Computed values

We ran r2SCAN on Be15FeO16 in Cm, no. 8 and found that its modulus of elasticity in shear is 140 GPa and its tensile modulus is 345 GPa.
When NiIrCl6 in C2, no. 5 is calculated with r2SCAN+rVV10, the modulus of elasticity in shear is 15 GPa and the tensile modulus is 37 GPa.
We ran r2SCAN+rVV10 on Tb(SeO3)Cl in Pnma, no. 62 and found that its modulus of elasticity in shear is 21 GPa and its tensile modulus is 55 GPa.
When Ra3Ir2O9 in R-3c, no. 167 is calculated with r2SCAN, the modulus of elasticity in shear is 31 GPa and the tensile modulus is 81 GPa.
We ran r2SCAN+rVV10 on K5CuO2S in P4/mmm, no. 123 and found that its modulus of elasticity in shear is 13 GPa and its tensile modulus is 34 GPa.
We ran r2SCAN on Ca3Ta4O12F2 in R-3m, no. 166 and found that its modulus of elasticity in shear is 97 GPa and its tensile modulus is 239 GPa.
When CuInMo2O8 in C2/c, no. 15 is calculated with r2SCAN, the modulus of elasticity in shear is 48 GPa and the tensile modulus is 128 GPa.
We ran r2SCAN on β-ditantalum hydride in C222, no. 21 and found that its modulus of elasticity in shear is 73 GPa and its tensile modulus is 196 GPa.